We ran rSCAN on SnSiO4 (space group C2) and found that its electron effective mass m* is 0.62 mₑ.